| Crystal | Symmetry | System | Functional | Remark | Result |
|---|---|---|---|---|---|
| zircon ScVO4 | - | lithium atom occupying a scandium lattice site (Li_Sc), 1/6 substitution | r2SCAN meta-GGA | doubtful | total spin moment per cell 0.453 μB; maximum spin magnetic moment on a single atom 0.192 μB |
| Mg2Pt9Sn | P4/mmm, #123 | neutral missing platinum atom (v_Pt) (site 1 of 4), supercell of 24 atoms | HSE06 hybrid DFT | - | density of electronic states g(E) within roughly 0.4 eV on either side of the Fermi level 0.553 states/eV per atom |
| Ta2WMo | P4mm, #99 | (110) slab, d_slab = 6.8 Å | GGA-PBEsol | - | theoretical electronic band gap 0.00 eV |
| Ag2GaS3 | Cc, #9 | (010) slab, d_slab = 12.0 Å | GGA-PBEsol | - | surface energy per unit area 0.47 J/m^2 |
| NbRh2Zn | I4/mmm | (100) surface, 6.1 Å film | optB88-vdW | - | density of electronic states g(E) within roughly 0.2 eV on either side of the Fermi level 1.033 states/eV per atom |
| In4GaAlAs6 | C222, #21 | tin atom occupying an indium lattice site (Sn_In) (site 1 of 2), 1/8 substitution | MS-PBEl | doubtful: it includes the strain energy of another functional's geometry | substitutional energy 0.85 eV |
| CsPbTlCl6 | P312, #149 | (11-20) slab, d_slab = 7.2 Å | r2SCAN meta-GGA | - | conduction band minimum below the vacuum level 4.54 eV |
| alpha-HoSF | - | (100) slab, d_slab = 5.6 Å | GGA-PBEsol | - | net magnetization 1.32 μ_B/atom |
| Au2Cu2Sn3Bi | P3m1 | (11-20) surface, 6.4 Å film | PET-MAD-S 1.6 (machine-learned potential) | - | surface energy per unit area 0.74 J/m^2 |
| MnFe3PdNi | Pm | Au substituting for Pd, 1 in 6 | GGA-PBEsol | doubtful: the cell isn't fully relaxed | substitutional energy 0.60 eV |
| Sc5RhPd4 | P4/mmm, #123 | (101) slab, d_slab = 12.8 Å | HISS | doubtful: the k-mesh, or the interpolation on it, may be too coarse | density of electronic states g(E) within roughly 0.2 eV on either side of the Fermi level 0.385 states/eV per atom |
| PtNiCu2 | I-4m2 | neutral Cu vacancy (site 1 of 2), 32-atom cell, from the pure elements | MACE-MPA-0 (machine-learned potential) | - | formation energy E_f 1.27 eV |
| NdCo2B2 | I4/mmm, #139 | - | GGA-PBEsol | - | density of electronic states g(E) within roughly 0.2 eV on either side of the Fermi level 1.641 states/eV per atom; spin polarization P close to the Fermi level 77.17 %; maximum spin magnetic moment on a single atom 3.096 μB |
| Ruddlesden-Popper Sr2TiO4 | - | cadmium atom occupying a titanium lattice site (Cd_Ti), 1/5 substitution | r2SCAN+rVV10 | - | total spin moment per cell 2 μB; maximum spin magnetic moment on a single atom 0.317 μB |
| MnCoAlB2 | Amm2 | - | HSE06 hybrid DFT | - | theoretical electronic band gap 0.00 eV |
| MgIn2Po4 | I-42m, #121 | (101) slab, d_slab = 17.1 Å | HISS | - | conduction band minimum below the vacuum level 4.46 eV |
| HfPdCuIn | F-43m, #216 | - | PET-OMAD-S (machine-learned potential) | - | ΔE_f -0.47 eV per atom |
| HfCuAl2 | P4/mmm | Ti substituting for Hf, 1 in 8 | GGA-PBEsol | - | density of electronic states g(E) within roughly 0.4 eV on either side of the Fermi level 0.387 states/eV per atom |
| Au3InBi2 | C2/m, #12 | - | r2SCAN meta-GGA | doubtful | density of electronic states g(E) within roughly 0.4 eV on either side of the Fermi level 0.302 states/eV per atom |
| Co3Ga2Al | P4/mmm, #123 | - | GGA-PBEsol | - | lowest zone-center optical phonon frequency (negative if imaginary) 135.0 cm-1 |
| CaSc4Pd5 | - | film with its surfaces parallel to the (110) planes, slab thickness of about 9 Å, surface indexed in the ordered cell | HSE06 hybrid DFT | - | electron work function 3.40 eV |
| MgHg2Zn2Se5 | I-4m2, #119 | - | r2SCAN+D4 | - | mean atomic volume 25.7 A^3/atom |
| SrPdAgSi2 | I-4m2 | (100) surface, 8.7 Å film | vdW-DF3-opt2 | doubtful: it includes the strain energy of another functional's geometry | surface energy per unit area 1.16 J/m^2 |
| Sn2SiGeO8 | C2 | neutral Ge-on-Sn antisite, 24-atom cell, from the pure elements | MACE-MPA-0 (machine-learned potential) | - | formation energy E_f -0.87 eV |